DFT results

transition-state theory on r²SCAN+rVV10 (no better than guessing on published processes) predicts that the initial uptake of (2,4-dimethylpentadienyl)(ethylcyclopentadienyl)ruthenium after the inhibitor 3-hexyne (100 Pa; a layer with a one-molecule gap in each cell wherever it stays) on bare Ru(0001) versus methylated amorphous SiO2 (a model of SiOCH), with 2.8 Si-CH3 and 1.4 OH per nm² (precursor at 10 Pa) (remark: this method missed its lab check on sticking probabilities; first steps on ideal surfaces, not a film's selectivity; one patch of a glass that a learned potential made; the limits are for a further step that takes 1 s or no time; the slab may have a lower form; this approach missed its lab check on selectivity; uptake on Ru(0001) is rough; uptake on SiOCH may be too low) has a log10 uptake-rate ratio, Ru(0001) over SiOCH, at 150 °C (lower bound) of 0.8 and an upper estimate of log10 of the uptake rate on Ru(0001) relative to SiOCH at 150 °C of 2.3. HSE06 predicts that interstitial N in C (Fd-3m) (charge 0, spin 1/2, about C2v symmetry, nucleus: N with 3 C at 1.27 to 1.38 Å, part of the defect, 1.27 Å from the atom with the most spin) has a ¹⁴N Fermi contact hyperfine constant of -10.1 MHz, a nitrogen-14 anisotropic hyperfine parameter (A∥ − a)/2 of 0.76 MHz, a CQ(¹⁴N) of -7.22 MHz, an asymmetry parameter η of 0.38, an integrated spin magnetization in the atom's Voronoi volume of 0.008 electrons and a PAW-sphere s spin population of the atom of -0.004 electrons. r²SCAN+rVV10 predicts that an In_As center in As2Se3 (C2/m) (Wyckoff position 4i, 6-fold coordinated by Se, average bond length 2.68 Å) (remark: this charge state isn't settled) has a nearest-neighbour distance dNN of In (neighbour: Se), charge -2 of 2.72 Å and an off-center displacement of In (charge state -2) of 0.19 Å. r²SCAN with half a core hole gives an O atom (of a hydroxyl; neighbours Ga at 1.95 Å (which has 5 O), Ga at 1.96 Å (5 O); H at 0.975 Å; 0.98 Å from the defect) at interstitial H (charge +1; as a hydroxyl; nearest metals Ga at 2.3 Å, Ga at 2.4 Å, Ga at 2.5 Å, Ga at 2.7 Å and Ga at 3.1 Å) in am-Ga2O3 (convolved with a 1 eV broadening function, energies calibrated on the observed peak of ZnO) (remark: such values missed their lab check; a learned potential made the glass) an O K-edge onset energy (σ = 0.25 Mb) of 534.42 eV, an O K-edge XAS centroid (528–548 eV) of 540.61 eV, an oxygen K-edge absorption peak energy (1st of 3 peaks) of 536.0 eV, an O K-edge absorption peak energy (2nd of 3 peaks) of 540.1 eV and an O K-edge absorption peak energy (3rd of 3 peaks) of 543.4 eV. ωB97M-V/SMD//B3LYP-D4 gives the aqueous cleavage of the Si-N bond of Si(OH)3-NH2 (a cluster model of silicon nitride) by water (4 further explicit waters, in pure water, an alternative to the lowest path found, associative path) (remark: this method missed its lab check; ωB97M-V's Si-N barriers are far below those from measured etch rates) a largest free energy barrier at 25 °C measured from the reactants or any preceding minimum of 63.2 kJ/mol. PBE0-D3(BJ)//ωB97X-D3(BJ) predicts that the electron-induced dipolar dissociation of gaseous BHI2 into H⁻ and BI2⁺ (remark: not checked against measurements) has a thermochemical onset at 0 K of 10.44 eV. HSE06 on r²SCAN+rVV10 geometries gives 2H-WS2 (P63/mmc) with Nb on 4.17% of the W sites (7.7×10²⁰ cm⁻³) (bulk layered crystal, periodic array of neutral dopants, at the undoped r2SCAN+rVV10 lattice, no spin-orbit coupling) (remark: not checked against measurements) a Fermi level position below the valence band maximum of the undoped host at the same hole concentration with a jellium background of 0.469 eV. r²SCAN+rVV10 predicts that the reaction Mg(C5H5)2(g) + NH2* → NH(MgC5H5)* + C5H6(g) (exchange with a surface group; the two bonds swap partners) at a surface Ga atom on otherwise uncovered (10-10) surface of In0.25Ga0.75N (with an H-terminated N neighbour, 1.39 nm² supercell) (remark: crowded by its periodic images; one random arrangement of the alloy; the saddle covers only a later part of the step) has a QTAIM (Bader) charge of the reacting N atom at the transition state of -1.57 e, a QTAIM (Bader) charge of the reacting H atom at the transition state of 0.21 e and a QTAIM (Bader) charge of the reacting Mg atom at the transition state of 1.70 e. HSE06 predicts that a Ni_Si center in 4H-SiC (4H polytype, charge -1, spin 3/2, on the hexagonal site of Si, about C3v symmetry, nucleus: C with 3 Si at 1.84 to 1.85 Å and 1 Ni at 1.99 Å, 1.99 Å from the atom with the most spin) has a ¹³C Fermi contact term a of 17.7 MHz, a ¹³C anisotropic hyperfine parameter b (A∥ = a + 2b) of 5.24 MHz, an integrated spin magnetization in the atom's Voronoi volume of 0.183 electrons, a PAW-sphere s spin population of the atom of 0.010 electrons and a net p-electron spin within the atom's projector augmented-wave sphere of 0.088 electrons. r²SCAN+rVV10 on rev-vdW-DF2 geometries gives an ordered monolayer of the phosphonic acid C11H25O3P (R-PO(OH)2 → RPO3H* + ½ H2, R = undecyl) on clean W(110) single-crystal surface (remark: this kind of calculation missed its lab check) a SAM packing density with the lowest energy per adsorbate (3.54 vs 4.04 vs 4.72) of 4.72 molecules/nm². TASK predicts that a complex of one oxygen vacancy and one added hydrogen atom near the boundary between an amorphous Al2O3 film and bixbyite-phase In2O3(001) (in the bixbyite In2O3 region, d = 7.3 Å from interface 1) (remark: one site in one model; a metastable level in HSE06; the passivant doesn't stay bonded at the defect; the same calculation in HSE06 missed its lab check) has a +2/+1 transition level above the VBM of bixbyite In2O3 of 0.48 eV. r2SCAN gives an O_i center in β-Si3N4 (P6_3/m) (charge 0, atom: O with 1 N at 1.52 Å and 1 Si at 1.80 Å, part of the defect) a ground-state q_Bader(O) of -0.88 e. optB88-vdW//rev-vdW-DF2 predicts that atomic C adsorbed on Si-terminated C49-TiSi2(021) (axes a < c < b) (remark: the same calculation in rev-vdW-DF2 missed its lab check) has an E_f (vs. CH4(g), H2(g)) of 1.21 eV. ωB97M-V//ωB97X-D3(BJ) gives the gas-phase reaction Nb((CH3)3CN)(N(CH3)2)3 + H2O → Nb((CH3)3CNH)(N(CH3)2)3(OH) (remark: not checked against measurements) a Δ‡H at 298 K (singlet PES, referenced to separated reactants) of 27.0 kJ/mol. r2SCAN predicts that glide on (111) with slip vector 1/2[1-10] in AlSb (F-43m) (shuffle set, n = 2×10²⁰ cm⁻³) (remark: not checked against measurements) has an unstable stacking-fault energy, relaxed only along the normal of 953 mJ/m², a fraction of the full slip at which the generalized stacking fault energy peaks, relaxed only along the normal of 0.5 and a maximum restoring stress, relaxation along the plane normal only of 7.38 GPa. PBEsol predicts that perovskite PbZrO3 (stress-free, space group R3c, pseudocubic axes a ≤ b ≤ c) (remark: the same calculation in r2SCAN+rVV10 missed its lab check; the cell is polar, so this may be a frozen ferroelectric's response) has a soft TO mode frequency for E ∥ a of 57 1/cm, a frequency of the soft mode polarized along b of 58 1/cm, an ω_soft (E ∥ c) of 58 1/cm, a soft-mode share of the a-axis lattice permittivity of 0.15, a relative weight of the soft mode in the phonon part of the permittivity (E ∥ b) of 0.11 and a fractional soft-mode contribution to ε_ion along c of 0.11. r²SCAN+rVV10 gives one Sr atom on free-standing monolayer 1H-MoS2 with a vacancy of one Mo and three of its S neighbours (cut from the upper face) (where it lands from above, in a periodic sheet of 77 atoms) an E_HOMO − E_vac (atom side) of -4.66 eV and a bottom empty electronic level, measured from the vacuum level on the side where the atom sits of -4.19 eV. LAK ΔSCF on r²SCAN geometries gives a metal with a share of the trapped electrons at an O vacancy holding one H (charge -1; with two electrons trapped on metals) in amorphous In-Ga-Zn oxide (In:Ga:Zn = 4:2:3) (remark: not checked against measurements; a learned potential made the glass; most sites may ionize in a larger cell; most sites are probably less stable than at charge +1) a 1-standard-deviation spread of the Zn 2p XPS chemical shift over the 4 sites at which that atom is zinc of 0.22 eV. CCSD(T)-corrected RPA+rSE//r²SCAN+rVV10 predicts that BCl3 adsorbed on the α-cristobalite SiO2 (101) surface (4.9 single silanols nm⁻²) (molecular adsorbate, areal density 0.61 nm⁻²) (remark: not checked against measurements) has an Ead (negative values indicate attraction to the surface) of -0.63 eV. HSE06 gives (Mg, Hf)-codoped w-GaN with Mg on 12.5% and Hf on 12.5% of cation sites (relaxed lattice parameters and positions (zero stress), one Ga36Mg6Hf6N48 SQS, no configurational averaging) (remark: this method missed its lab check) a calculated E_gap (counting any defect levels) of 2.84 eV. PBEsol predicts that 1T-HfTe2 (remark: without dispersion, so weakly bound layers or chains may lie too far apart; the lattice has imaginary phonons at 295 K in one or more functionals) has a lattice parameter along the a axis of 3.876 Å and a unit-cell parameter c of 6.635 Å. Measurements on it find a = 3.951, c = 6.659 Å (CdI2 type). ωB97X-D3(BJ) gives vapor-phase SiH4 addition to MoO2I2 producing MoO(SiH3)(OH)I2 an internuclear distance R(H-Si) of the ruptured bond in the reaction product of 4.65 Å, a Mayer bond order (MBO) of the cleaved H–Si bond in the product of 0.00, an interatomic distance R(Mo-Si) of the newly created bond in the product of 2.59 Å, a Mayer bond order of the new Mo-Si bond in the product of 0.84, an interatomic distance R(H-O) of the newly created bond in the product of 0.97 Å and a Mayer bond order of the new H-O bond in the product of 0.93. DD-r²SCAN gives a Si_Ga-V_P pair in GaP (ground-state configuration in each charge state) (remark: not checked against measurements) a V_rel (q = 0) of -14.4 Å^3, a biaxial strain coefficient of the defect formation energy ((001) plane, tensile positive), lowest value over all orientations, charge state 0 of 40 meV/%, a maximum dE_f/dε over defect orientations for biaxial tensile strain in the (001) plane, charge state 0 of 202 meV/%, a rate of change of the formation energy with uniaxial-stress tensile strain along [110], q = 0, lowest value over orientations of -16 meV/% and a strain derivative of the defect formation energy for uniaxial stress along [110] (tensile strain positive), charge state 0, maximum over defect orientations of 176 meV/%. r²SCAN+rVV10 gives an isolated slab with 5 metal-atom layers built from bulk P21/c Hf0.5Zr0.5O2 in the (111) orientation (interleaved Hf and Zr planes, each face modified by 1 replacement(s) of one O with 2 Cl per 49 Å² cell) (remark: not checked against measurements; the k-mesh can miss a band edge) an E_vac − E_VBM averaged over both surfaces of 7.63 eV, an Eea averaged over the two sides of 3.90 eV and a calculated E_gap (counting any surface states) of 3.73 eV. r²SCAN on r²SCAN+rVV10 geometries gives a Cl atom (bonded to Hf, and to Si of the surface; one of 2 alike) of intact adsorbed HfCl4 on bare Si(100), with buckled dimers (p(2×2)) (coverage 0.85 per nm²) (remark: at best metastable, as a reacted form is lower) a Bader atomic charge q(Cl) in the electronic ground state of -0.70 e, a Bader charge on Cl in the core-hole state, including the charge of the hole of -0.04 e and a Bader electron gain ΔN of the adsorbate in response to core ionization (overestimates the transferred charge) of 0.26. r2SCAN predicts that interstitial Ag in monoclinic HfO2 (P21/c) (net spin 1 μB at charge 0 and 0 μB at charge -1) (remark: one charge is never the lowest (negative U); this method missed its lab check) has a (−/0) charge transition level above the VBM of 3.78 eV and a (−/0) charge transition level below the CBM of 0.81 eV. G0W0 from r²SCAN + r²SCAN relaxation energies gives a Si_O center in ferroelectric orthorhombic ZrO2 (substitutional site 4a, first coordination shell 3 × Zr and 1 × O, average site-to-neighbour distance 2.23 Å) (remark: the host's gap may be too narrow; not converged with the cell's size; not checked against measurements) a (2+/4+) charge transition level above the VBM of 3.46 eV and a (2−/0) charge transition level above the VBM of 4.55 eV. r2SCAN gives the intrinsic stacking fault (ISF) on (111) in AlN (F-43m) (periodic images 50 Å apart) (remark: not checked against measurements) a calculated bandgap narrowing of 0.169 eV, a valence band maximum relative to that of the perfect crystal of 0.143 eV and a ΔEc relative to the perfect crystal (positive = higher in energy) of -0.026 eV. r2SCAN gives an O atom (bonded to 2 In, 1 Ga and 1 Zn; to 1 In, 1 Ga and 1 Zn without the defect; 3.90 Å from the defect) at interstitial H (charge +1; as a hydroxyl; nearest metals Zn at 2.5 Å, In at 2.6 Å, In at 2.7 Å, In at 2.9 Å and In at 3.2 Å) in amorphous In-Ga-Zn-O (In:Ga:Zn = 2:1:1) (remark: such values missed their lab check; a learned potential made the glass) a ¹⁷O NMR quadrupolar coupling parameter C_Q of -2.22 MHz and an electric field gradient asymmetry parameter of 0.79. PBEsol predicts that Si segregated at the Σ5 (310)[001] symmetric tilt grain boundary in fcc Cu (solute coverage of one atom per 0.81 nm²) (remark: only its sign in r2SCAN was checked against measurements) has a Rice-Wang change in work of separation per solute atom, solute left in its as-cleaved position (negative if embrittling) of 0.04 eV. harmonic transition-state theory on RPBE//rev-vdW-DF2 predicts that the reaction Si(CH3)3(OC(CF3)(CHC(CF3)(O)))* → hfac* + Si(CH3)3* on Ru(0001) (hfac: hexafluoroacetylacetonate) has a log10 of the reverse rate constant in s⁻¹ at 300 °C, per site at unit coverages of 0.1 and a log10 of the fraction of gas-phase collisions with the surface that lead to reaction at 300 °C of -22.3. HSE06 predicts that the Sn adatom defect in free-standing monolayer WSe2 (2H phase) (remark: not checked against measurements) has a binding energy of the free neutral atom to the sheet (positive if bound) of 0.61 eV.